First-principles data

Ta3Nb2Pt in P4/mmm
functional: r²SCAN
hyperbolic bandwidth: 0.00 eV
average imaginary part of the interband relative permittivity (800–2500 nm): 58

YPS in P4/nmm
functional: r²SCAN
hyperbolic bandwidth: 1.00 eV
average imaginary part of the interband relative permittivity (800–2500 nm): 3.7